Compound	Space group	System	Functional	Remark	Result	measured
hcp Fe	-	-	EAM (force field)	-	lowest optical-branch frequency at the BZ center (negative for an imaginary mode) 88.85 cm⁻¹	-
AlN	-	-	PET-OMat-S (machine-learned potential)	-	lowest optical-branch frequency at the BZ center (negative for an imaginary mode) 232.0 cm⁻¹	-
TeMoO6	P21/m	-	SevenNet-l3i5 (machine-learned potential)	-	lowest optical-branch frequency at the BZ center (negative for an imaginary mode) -132.5 cm⁻¹	-
tetragonal MnCo4Ni3	P-4m2	-	PET-OMat-S (machine-learned potential)	-	lowest optical-branch frequency at the BZ center (negative for an imaginary mode) 151.4 cm⁻¹	-
Ta5VN6	P-62m	-	SevenNet-l3i5 (machine-learned potential)	-	lowest optical-branch frequency at the BZ center (negative for an imaginary mode) 108.9 cm⁻¹	-
tetragonal WSi2	-	-2.4% equibiaxial strain in (001)	GGA-PBEsol	doubtful: differences from other cells or methods may come from unequal k-meshes, smearings or other settings	lowest optical-branch frequency at the BZ center (negative for an imaginary mode) 290.3 cm⁻¹	-
PbO	-	isolated sheet, in-plane strain: -0.5%, biaxial	AM05	-	lowest optical-branch frequency at the BZ center (negative for an imaginary mode) 78.20 cm⁻¹	-
trigonal CdZnSSe	P3m1	-	GGA-PBE	-	lowest optical-branch frequency at the BZ center (negative for an imaginary mode) 47.65 cm⁻¹	-
trigonal MgSi2	P-3m1	-	MACE-MPA-0 (machine-learned potential)	-	lowest optical-branch frequency at the BZ center (negative for an imaginary mode) 127.2 cm⁻¹	-
orthorhombic Fe3CoNi	Fmm2	-	PET-OMat-S (machine-learned potential)	-	lowest optical-branch frequency at the BZ center (negative for an imaginary mode) 47.04 cm⁻¹	-
CuPt-type In0.5Ga0.5As	-	+3% equibiaxial strain in (0001)	PET-OMat-S (machine-learned potential)	-	lowest optical-branch frequency at the BZ center (negative for an imaginary mode) 45.01 cm⁻¹	-
monoclinic Sn3Si2GeO12	P2	under an applied pressure of 2.5 GPa	r²SCAN	-	lowest optical-branch frequency at the BZ center (negative for an imaginary mode) 59.29 cm⁻¹	-
tetragonal ordered BaCl0.4Br1.6	P4/n	-	GGA-PBEsol	-	lowest optical-branch frequency at the BZ center (negative for an imaginary mode) 39.74 cm⁻¹; ε∞ (isotropic average) 3.532; static refractive index n(0) averaged over directions 1.879; Δn (ne − no) -0.037	-
rhombohedral LiAlS2	R3m	-	PET-OMat-S (machine-learned potential)	-	lowest optical-branch frequency at the BZ center (negative for an imaginary mode) 90.31 cm⁻¹	-
orthorhombic HfZrGe2O8	C222	-	SevenNet-l3i5 (machine-learned potential)	-	lowest optical-branch frequency at the BZ center (negative for an imaginary mode) 75.55 cm⁻¹	-
tetragonal In3PAs2	I-4m2	-	GGA-PBE	-	lowest optical-branch frequency at the BZ center (negative for an imaginary mode) 50.28 cm⁻¹	-
MgPb	P4/mmm	+3.6% biaxial strain in the (001) plane	SevenNet-0 (machine-learned potential)	doubtful: it relaxed to a cell whose proportions differ from the given one's by over 8%	lowest optical-branch frequency at the BZ center (negative for an imaginary mode) 115.4 cm⁻¹	-
wurtzite CuI	-	-	AM05	-	lowest optical-branch frequency at the BZ center (negative for an imaginary mode) 36.64 cm⁻¹	-
Hg5Se4Te	I-4m2	-1% uniaxial strain along [001]	Stillinger-Weber (force field)	-	lowest optical-branch frequency at the BZ center (negative for an imaginary mode) 33.17 cm⁻¹	-
trigonal ZrS2	P-3m1	-0.5% equibiaxial strain in (0001)	PBE+D3(BJ)	-	lowest optical-branch frequency at the BZ center (negative for an imaginary mode) 157.6 cm⁻¹; ε∞ (isotropic average) 10.32	unstrained ZrS2 (CdI2 type, P-3m1): electronic permittivity 9.23 (in the basal plane, 298 K, infrared reflectance)
alpha-BeCl2	Ibam	+1% biaxial strain in the (100) plane	MACE-MPA-0+D3(BJ) (machine-learned potential)	-	lowest optical-branch frequency at the BZ center (negative for an imaginary mode) 63.83 cm⁻¹	-
trigonal Ga3NPAs	P3m1	-	SevenNet-l3i5 (machine-learned potential)	-	lowest optical-branch frequency at the BZ center (negative for an imaginary mode) 37.53 cm⁻¹	-
rhombohedral BaSrZr2O6	R3m	-	DFT-LDA	-	lowest optical-branch frequency at the BZ center (negative for an imaginary mode) -153.3 cm⁻¹	-
TaRu2Ag	Fm-3m	-	MACE-MPA-0 (machine-learned potential)	-	lowest optical-branch frequency at the BZ center (negative for an imaginary mode) 101.1 cm⁻¹	-